Relaxed structures from a DFT study of the step O-SiMe3* + ZrCl4 → O-ZrCl3* + SiMe3Cl (earlier: SiMe3(NMe2) binds at O-H and loses NMe2 as HNMe2) on α-cristobalite SiO2(101) with 4.9 single silanols per nm²

They can include metastable forms, forms that only their symmetry keeps from distorting, and reference structures, such as a clean host or a free molecule. Many lattices were held, and may come from another functional. Learned potentials proposed many of the starting structures, and made any amorphous part.

A slab (3 Cl, 15 H, 64 O, 32 Si and 1 Zr atoms), relaxed in r2SCAN+rVV10 with the first 40 atoms held:
115
Lattice="12.8567 0 0 -2.0524 12.6918 0 0 0 21" pbc="T T F"
H 7.08 2.814 4.75
H 3.353 5.987 4.75
H -0.375 9.16 4.75
H 8.755 12.333 4.75
H 1.73 0.184 5.224
H 10.859 3.357 5.224
H 7.132 6.53 5.224
H 3.405 9.703 5.224
O 5.86 1.102 6.082
Si 6.589 2.542 6.105
O 2.133 4.275 6.082
Si 2.862 5.715 6.105
O 11.262 7.448 6.082
Si -0.866 8.888 6.105
O 7.535 10.621 6.082
Si 8.264 12.061 6.105
O 9.266 0.518 6.524
O 5.539 3.691 6.524
O 1.812 6.864 6.524
O 10.942 10.037 6.524
Si 2.254 0.294 6.593
O 0 2.816 6.648
Si 11.383 3.467 6.593
O 9.129 5.989 6.648
Si 7.656 6.64 6.593
O 5.402 9.162 6.648
Si 3.929 9.813 6.593
O 1.675 12.335 6.648
O 2.383 1.84 7.04
O 11.512 5.013 7.04
O 7.785 8.186 7.04
O 4.058 11.358 7.04
Si 5.232 0.017 7.095
Si 1.505 3.19 7.095
Si 10.634 6.363 7.095
Si 6.907 9.536 7.095
O 7.806 2.577 7.164
O 4.078 5.75 7.164
O 0.351 8.923 7.164
O 9.48 12.096 7.164
Si 9.106 1.719 7.608
O 10.409 2.672 7.618
Si 5.378 4.896 7.607
O 6.683 5.848 7.616
Si 1.645 8.063 7.597
O 2.953 9.016 7.62
Si 10.783 11.238 7.605
O -0.774 12.197 7.614
O 5.231 0.653 8.583
O 1.531 3.834 8.57
O 10.651 7.004 8.574
O 6.967 10.164 8.578
O 8.906 1.154 9.114
O 5.182 4.361 9.121
O 1.4 7.459 9.073
O 10.621 10.661 9.104
Si 4.573 0.408 10.034
O 0.067 2.159 9.971
Si 0.852 3.576 10.006
O 9.239 5.316 10.003
Si 9.999 6.75 10.025
O 5.497 8.483 9.958
Si 6.308 9.885 10.017
O 1.73 11.685 10.013
O -0.171 4.778 10.339
O 5.274 11.092 10.331
O 3.586 1.621 10.421
O 8.971 7.946 10.37
Si 9.396 1.344 10.65
Si 1.912 7.647 10.593
Si 11.084 10.875 10.645
Si 5.663 4.559 10.657
O 3.388 7.01 10.753
O 10.872 0.738 10.87
O 7.135 3.943 10.871
O -0.308 10.249 10.924
O 2.06 9.214 10.958
O -1.646 12.445 11.009
O 5.764 0.381 11.137
Si 12.418 1.123 11.119
O 9.484 2.9 11.065
O 2.01 3.594 11.131
Si 8.681 4.3 11.145
O 5.765 6.115 11.1
O 11.172 6.782 11.137
Si 4.898 7.477 11.077
Si 1.25 10.6 11.124
O 7.431 9.889 11.173
Si 3.342 2.778 11.54
Si -0.388 5.891 11.501
Si 8.787 9.063 11.541
Si 5.041 12.225 11.452
O 8.358 0.516 11.594
O 4.619 3.767 11.602
O 0.9 6.872 11.587
O 10.011 10.118 11.576
O 5.019 8.34 12.458
O -0.228 1.822 12.576
O 8.859 5.003 12.602
O 1.632 11.209 12.579
O -0.739 5.165 12.913
H 5.025 10.482 12.885
O 4.688 11.398 12.859
H 0.634 1.697 12.994
O 2.992 2.149 12.991
H 9.757 5.025 12.964
H 8.452 7.441 13.04
O 8.673 8.377 12.995
H -0.385 4.28 13.064
H 4.61 8.039 13.277
H 3.724 1.946 13.595
Zr 2.689 11.572 14.153
Cl 5.636 1.1 14.415
Cl 3.619 9.589 15.096
Cl 0.94 11.869 15.689

A slab (3 Cl, 15 H, 64 O, 32 Si and 1 Zr atoms), relaxed in rev-vdW-DF2 with the first 40 atoms held:
115
Lattice="12.8567 0 0 -2.0524 12.6918 0 0 0 21" pbc="T T F"
H 7.08 2.814 4.75
H 3.353 5.987 4.75
H -0.375 9.16 4.75
H 8.755 12.333 4.75
H 1.73 0.184 5.224
H 10.859 3.357 5.224
H 7.132 6.53 5.224
H 3.405 9.703 5.224
O 5.86 1.102 6.082
Si 6.589 2.542 6.105
O 2.133 4.275 6.082
Si 2.862 5.715 6.105
O 11.262 7.448 6.082
Si -0.866 8.888 6.105
O 7.535 10.621 6.082
Si 8.264 12.061 6.105
O 9.266 0.518 6.524
O 5.539 3.691 6.524
O 1.812 6.864 6.524
O 10.942 10.037 6.524
Si 2.254 0.294 6.593
O 0 2.816 6.648
Si 11.383 3.467 6.593
O 9.129 5.989 6.648
Si 7.656 6.64 6.593
O 5.402 9.162 6.648
Si 3.929 9.813 6.593
O 1.675 12.335 6.648
O 2.383 1.84 7.04
O 11.512 5.013 7.04
O 7.785 8.186 7.04
O 4.058 11.358 7.04
Si 5.232 0.017 7.095
Si 1.505 3.19 7.095
Si 10.634 6.363 7.095
Si 6.907 9.536 7.095
O 7.806 2.577 7.164
O 4.078 5.75 7.164
O 0.351 8.923 7.164
O 9.48 12.096 7.164
Si 9.107 1.714 7.63
O 10.419 2.674 7.649
Si 5.379 4.891 7.628
O 6.693 5.849 7.648
Si 1.646 8.058 7.618
Si 10.783 11.234 7.626
O -0.764 12.197 7.647
O 2.962 9.016 7.651
O 5.234 0.663 8.596
O 1.534 3.843 8.582
O 10.653 7.016 8.584
O 6.971 10.175 8.59
O 8.896 1.136 9.143
O 5.171 4.344 9.15
O 1.386 7.44 9.101
O 10.596 10.645 9.131
O 0.075 2.138 9.991
Si 0.846 3.576 10.024
O 9.244 5.3 10.019
Si 9.992 6.754 10.043
O 5.5 8.469 9.976
Si 6.303 9.891 10.037
O 1.737 11.667 10.029
Si 4.566 0.411 10.055
O 5.242 11.095 10.345
O 3.552 1.62 10.44
O -0.205 4.774 10.351
O 8.938 7.944 10.388
Si 1.924 7.617 10.627
Si 9.41 1.318 10.688
Si 5.677 4.536 10.694
Si 11.092 10.846 10.677
O 3.404 6.951 10.771
O 10.888 0.68 10.899
O 7.15 3.887 10.897
O -0.297 10.18 10.919
O 2.108 9.191 11
O 9.536 2.883 11.11
O 5.812 6.101 11.146
Si 4.912 7.457 11.112
O -1.595 12.422 11.057
O 5.753 0.407 11.183
Si 12.438 1.098 11.159
O 2 3.624 11.17
Si 8.7 4.28 11.182
O 11.165 6.809 11.173
O 7.421 9.917 11.214
Si 1.261 10.573 11.15
Si -0.405 5.882 11.538
Si 5.025 12.218 11.496
Si 3.327 2.776 11.583
O 0.909 6.849 11.644
Si 8.77 9.055 11.586
O 10.019 10.1 11.636
O 8.364 0.502 11.653
O 4.627 3.754 11.662
O 5.013 8.335 12.501
O -0.219 1.813 12.625
O 8.867 4.998 12.648
O 1.61 11.192 12.622
H 4.99 10.441 12.91
O 4.66 11.372 12.905
H 0.656 1.692 13.046
O 2.958 2.141 13.041
H 9.775 5.007 13.015
O -0.785 5.141 12.951
O 8.629 8.353 13.044
H -0.439 4.24 13.092
H 8.465 7.393 13.073
H 4.619 8.011 13.33
H 3.7 1.913 13.643
Zr 2.649 11.536 14.22
Cl 5.592 1.066 14.5
Cl 3.58 9.554 15.167
Cl 0.879 11.817 15.74

A slab (3 Cl, 15 H, 64 O, 32 Si and 1 Zr atoms), relaxed in PBEsol with the first 40 atoms held:
115
Lattice="12.8567 0 0 -2.0524 12.6918 0 0 0 21" pbc="T T F"
H 7.08 2.814 4.75
H 3.353 5.987 4.75
H -0.375 9.16 4.75
H 8.755 12.333 4.75
H 1.73 0.184 5.224
H 10.859 3.357 5.224
H 7.132 6.53 5.224
H 3.405 9.703 5.224
O 5.86 1.102 6.082
Si 6.589 2.542 6.105
O 2.133 4.275 6.082
Si 2.862 5.715 6.105
O 11.262 7.448 6.082
Si -0.866 8.888 6.105
O 7.535 10.621 6.082
Si 8.264 12.061 6.105
O 9.266 0.518 6.524
O 5.539 3.691 6.524
O 1.812 6.864 6.524
O 10.942 10.037 6.524
Si 2.254 0.294 6.593
O 0 2.816 6.648
Si 11.383 3.467 6.593
O 9.129 5.989 6.648
Si 7.656 6.64 6.593
O 5.402 9.162 6.648
Si 3.929 9.813 6.593
O 1.675 12.335 6.648
O 2.383 1.84 7.04
O 11.512 5.013 7.04
O 7.785 8.186 7.04
O 4.058 11.358 7.04
Si 5.232 0.017 7.095
Si 1.505 3.19 7.095
Si 10.634 6.363 7.095
Si 6.907 9.536 7.095
O 7.806 2.577 7.164
O 4.078 5.75 7.164
O 0.351 8.923 7.164
O 9.48 12.096 7.164
Si 9.108 1.716 7.626
O 10.417 2.673 7.637
Si 5.382 4.895 7.626
O 6.691 5.849 7.634
Si 1.646 8.06 7.612
O 2.958 9.017 7.639
Si 10.785 11.237 7.621
O -0.765 12.196 7.634
O 5.222 0.636 8.602
O 1.538 3.833 8.58
O 10.657 7.006 8.582
O 6.968 10.163 8.591
O 8.912 1.161 9.147
O 1.387 7.452 9.095
O 10.605 10.677 9.134
O 5.197 4.387 9.162
O 0.068 2.135 9.98
Si 0.843 3.567 10.015
O 9.22 5.309 10.004
Si 9.986 6.748 10.032
O 5.465 8.484 9.964
Si 6.297 9.883 10.034
Si 4.567 0.41 10.069
O 1.71 11.687 10.082
O -0.205 4.765 10.328
O 5.261 11.103 10.342
O 3.583 1.641 10.442
O 8.951 7.951 10.363
Si 1.885 7.631 10.631
Si 9.384 1.352 10.701
Si 5.652 4.597 10.718
Si 11.056 10.878 10.69
O 3.367 6.996 10.803
O 10.865 0.753 10.958
O 7.124 3.98 10.981
O 2.037 9.199 11.012
O -0.336 10.232 10.969
O 9.469 2.911 11.129
Si 4.869 7.513 11.127
O -1.656 12.444 11.093
O 5.758 0.398 11.183
Si 12.422 1.141 11.179
O 1.989 3.615 11.162
Si 8.686 4.332 11.204
O 5.754 6.154 11.185
O 11.152 6.789 11.164
O 7.407 9.883 11.214
Si 1.224 10.591 11.188
Si -0.422 5.859 11.517
Si 5.027 12.213 11.496
Si 3.326 2.79 11.577
O 0.877 6.838 11.631
Si 8.763 9.037 11.572
O 9.983 10.11 11.624
O 8.349 0.511 11.651
O 4.598 3.794 11.657
O 4.977 8.44 12.477
O -0.188 1.892 12.618
O 8.949 5.072 12.642
O 1.603 11.166 12.669
H 4.961 10.397 12.838
O -0.816 5.094 12.911
H 9.886 5.062 12.942
O 4.666 11.347 12.892
H 0.723 1.82 12.978
O 2.942 2.159 13.029
H -0.507 4.169 13.003
H 8.585 7.331 13.016
O 8.628 8.307 13.011
H 4.555 8.192 13.325
H 3.675 1.839 13.605
Zr 2.696 11.443 14.226
Cl 5.494 1.008 14.498
Cl 3.689 9.457 15.098
Cl 1.02 11.581 15.845
